Calculated properties

| crystal | case | method | remark | result |
|---|---|---|---|---|
| M-phase (P21/c) HfO2 (111) film with 6 layers of metal ions and vacuum on both sides | clean surfaces, 1 substitutional Ti for Hf in a 49 Å² lateral cell, dopants at the film centre | one-shot HSE06 on r2SCAN+rVV10 orbitals and geometries | not checked against measurements | E_sol (from rutile TiO2, releasing m-HfO2) 0.356 eV per Ti |
| a free-standing (001) film of 6 cation layers cut from antipolar orthorhombic (Pbca) Hf0.5Zr0.5O2 | indexed on a 10.0 × 5.2 × 5.1 Å cell, Hf and Zr in alternate planes, bare, doped with 1 Ti for Hf per 53 Å² cell, dopants in the second cation layer | r2SCAN+rVV10 | not checked against measurements; includes a lasting rearrangement of the host | E_sol (from rutile TiO2, releasing m-HfO2) 0.317 eV per Ti; Δ(E_vac,near − E_vac,far) on doping (faces near to and far from the dopants) 0.76 eV |